Calculated properties

Formula  Space group  Case  Method  Remark  Surface energy [J/m2]
Fe3Al  Fm-3m  (311) surface  DFT-r2SCAN  -  2.21
Fe3In  Pmmn  (021) surface  DFT-r2SCAN  perhaps lowered by a distortion  1.45
Ti₆Ge₂C (01-14)  P-3m1, trigonal  -  DFT-r2SCAN  -  1.85
Ga2GeO5  Pnnm  (110) surface  DFT-r2SCAN  -  0.64
Hf2Ti3BN4  C2/m  (10-3) surface  DFT-r2SCAN  -  1.62
LaTlF₄ (001)  P4/mmm, tetragonal  -  DFT-r2SCAN  -  0.15
Fe₅SiB₂ (112)  I4/mcm, tetragonal  -  DFT-r2SCAN  -  2.39
Zn₆Hf₆N (110)  Fd-3m, cubic  -  DFT-r2SCAN  -  1.97
Zn₄MgSe₅ (11-20)  P3m1, trigonal  -  DFT-r2SCAN  -  0.38
FeCu₃S₄ (102)  I-42m, tetragonal  -  DFT-r2SCAN  -  0.62
Ni₃MnGe₂ (10-13)  P6₃/mmc, hexagonal  -  DFT-r2SCAN  -  1.38
VFeSb  F-43m  (331) surface  DFT-r2SCAN  -  1.59
Cd2Sn2As3N  C2  (001) surface  DFT-r2SCAN  -  0.62
BaSiS₃ (001)  P2₁/c, monoclinic  -  r2SCAN+rVV10  perhaps lowered by a distortion  0.51
La3Ga8  Immm  (010) surface  DFT-r2SCAN  -  1.14
BiGeTe₃ (0001)  P-31m, trigonal  -  r2SCAN+D4  -  0.11
SnHf₃O₈ (021)  P2, monoclinic  -  DFT-r2SCAN  -  1.61
CuPt-ordered Ga2AsP  R3m  (01-15) surface  r2SCAN+rVV10  may be polar  1.20
Y2Si  I4/mmm  (110) surface  DFT-r2SCAN  -  1.07
Y4AlN3  P63/mmc  (21-30) surface  DFT-r2SCAN  -  1.43
TiCuGeAs  P4/nmm  (110) surface  DFT-r2SCAN  -  1.18
stannite Cu2HgSiTe4  I-42m  (103) surface  r2SCAN+rVV10  -  0.53
Ba2PdO3  Immm  (001) surface  DFT-r2SCAN  -  0.50
CuZrGe₂ (112)  P4/nmm, tetragonal  -  DFT-r2SCAN  -  1.54
Ga₄Ba₃O₉ (100)  P-1, triclinic  -  DFT-r2SCAN  -  0.69
Zn₂Mg₅Ba (100)  Immm, orthorhombic  -  DFT-r2SCAN  -  0.74
GaFeMn (10-12)  P6₃/mmc, hexagonal  -  DFT-r2SCAN  -  1.59
L12 AlCu₃ (111)  -  -  DFT-r2SCAN  -  1.47
CuGeAs2  I-42d  (112) surface  DFT-r2SCAN  -  0.68
CuHfSiAs (102)  P4/nmm, tetragonal  -  DFT-r2SCAN  -  1.36
Be₁₆NiTa₂ (01-12)  R3m, rhombohedral  NM calculation  DFT-r2SCAN  -  2.85
Sn₃GaZr₅ (11-22)  P6₃/mcm, hexagonal  -  DFT-r2SCAN  -  1.62